First-principles data

Task: estimate the hybrid DFT (HSE06) result for In$_{3}$BP$_{3}$As (space group Amm2).
Answer: computed E$_{gap}$ 0.74 eV

Task: estimate the hybrid DFT (HSE06) result for LiNO2 (space group Imm2).
Answer: computed lowest direct bandgap 4.302 eV

Q: What does PET-OMat-S (machine-learned potential) give for PdAuIn$_{2}$ (space group P$\bar{3}$m1) ((0001)-plane biaxial strain: +3%) (remark: without LO-TO splitting)?
A: The highest-frequency Γ mode without LO–TO splitting is 180 cm-1.

Q: What does PET-OMat-S+D3(BJ) (machine-learned potential) give for Cu$_{2}$CdSiSe$_{4}$ (space group I$\bar{4}$2m)?
A: The elastic modulus C$_{44}$ is 32.51 GPa, the Hill-averaged Poisson ratio is 0.350, the polycrystalline P-wave velocity is 4.239 km/s, the aggregate shear-wave velocity V$_{S}$ is 2.034 km/s and the Debye temperature (elastic) is 242.7 K.